r2SCAN with HSE06's opening run on amorphous-SiO2/mostly crystalline HfO2 interface with an oxide layer of Ba and Y in a 75:25 ratio (remark: a learned potential made the glass) finished: calculated electronic band gap of the slab model = 4.646 eV
r2SCAN with HSE06's opening run on amorphous-SiO2/mostly crystalline HfO2 interface with an oxide layer of Ca and Sr in a 75:25 ratio (remark: a learned potential made the glass) finished: calculated electronic band gap of the slab model = 4.729 eV
r2SCAN with HSE06's opening run on amorphous SiO2/largely crystalline HfO2 with an oxide layer of 75% Ba and 25% Po (remark: a learned potential made the glass) finished: calculated electronic band gap of the slab model = 4.047 eV
r2SCAN with HSE06's opening run on a-SiO2/predominantly crystalline HfO2 with an oxide dipole layer of Bi (remark: a learned potential made the glass) finished: calculated electronic band gap of the slab model = 4.107 eV
r2SCAN with HSE06's opening run on amorphous SiO2/largely crystalline HfO2 with an oxide layer of 50% Li and 50% U (remark: a learned potential made the glass) finished: calculated electronic band gap of the slab model = 2.738 eV
r2SCAN with HSE06's opening run on amorphous SiO2/largely crystalline HfO2 with an oxide layer of 50% Dy and 50% Ti (remark: a learned potential made the glass; 4f levels left out) finished: calculated electronic band gap of the slab model = 4.385 eV
r2SCAN with HSE06's opening run on amorphous SiO2/largely crystalline HfO2 with an oxide layer of 75% Ta and 25% Gd (remark: a learned potential made the glass; 4f levels left out) finished: calculated electronic band gap of the slab model = 4.791 eV
r2SCAN with HSE06's opening run on amorphous SiO2/largely crystalline HfO2 with an oxide layer of 50% Bi and 50% Rb (remark: a learned potential made the glass) finished: calculated electronic band gap of the slab model = 4.129 eV
r2SCAN with HSE06's opening run on a-SiO2/largely crystalline HfO2 with a dipole layer of In oxide dosed at 3.6×10¹⁴ cations cm⁻² (remark: a learned potential made the glass; this method failed its lab check) finished: calculated electronic band gap of the slab model = 4.300 eV
r2SCAN with HSE06's opening run on amorphous-SiO2/mostly crystalline HfO2 interface with an oxide layer of In and Sr in a 75:25 ratio (remark: a learned potential made the glass) finished: calculated electronic band gap of the slab model = 3.951 eV
r2SCAN with HSE06's opening run on amorphous-SiO2/mostly crystalline HfO2 interface with an oxide layer of P and Y in a 50:50 ratio (remark: a learned potential made the glass) finished: calculated electronic band gap of the slab model = 4.887 eV
r2SCAN with HSE06's opening run on amorphous-SiO2/mostly crystalline HfO2 interface with an oxide layer of Pr and W in a 50:50 ratio (remark: a learned potential made the glass; 4f levels left out) finished: calculated electronic band gap of the slab model = 4.054 eV
r2SCAN with HSE06's opening run on amorphous-SiO2/mostly crystalline HfO2 interface with an oxide layer of U and Te in a 75:25 ratio (remark: a learned potential made the glass) finished: calculated electronic band gap of the slab model = 2.669 eV
r2SCAN with HSE06's opening run on amorphous-SiO2/mostly crystalline HfO2 interface with an oxide layer of Mg and Sc in a 50:50 ratio (remark: a learned potential made the glass) finished: calculated electronic band gap of the slab model = 4.989 eV
r2SCAN with HSE06's opening run on amorphous-SiO2/mostly crystalline HfO2 interface with an oxide layer of Al and Hg in a 50:50 ratio (remark: a learned potential made the glass) finished: calculated electronic band gap of the slab model = 2.969 eV
r2SCAN with HSE06's opening run on a-SiO2/largely crystalline HfO2 with a dipole layer of Lu oxide dosed at 3.6×10¹⁴ cations cm⁻² (remark: a learned potential made the glass; this method failed its lab check) finished: calculated electronic band gap of the slab model = 4.975 eV
r2SCAN with HSE06's opening run on amorphous-SiO2/mostly crystalline HfO2 interface with an oxide layer of Al and Ac in a 75:25 ratio (remark: a learned potential made the glass) finished: calculated electronic band gap of the slab model = 4.918 eV
r2SCAN with HSE06's opening run on amorphous SiO2/largely crystalline HfO2 with an oxide layer of 50% Mg and 50% Zr (remark: a learned potential made the glass) finished: calculated electronic band gap of the slab model = 5.022 eV
r2SCAN with HSE06's opening run on amorphous SiO2/largely crystalline HfO2 with a mixed oxide layer of 50% Ge and 50% V at 3.6×10¹⁴ cations/cm² (remark: a learned potential made the glass; this method failed its lab check) finished: calculated electronic band gap of the slab model = 3.613 eV
r2SCAN with HSE06's opening run on amorphous-SiO2/mostly crystalline HfO2 interface with an oxide layer of Nb and Ti in a 50:50 ratio (remark: a learned potential made the glass) finished: calculated electronic band gap of the slab model = 4.186 eV
r2SCAN with HSE06's opening run on amorphous-SiO2/mostly crystalline HfO2 interface with an oxide layer of Pm and W in a 75:25 ratio (remark: a learned potential made the glass; 4f levels left out) finished: calculated electronic band gap of the slab model = 4.321 eV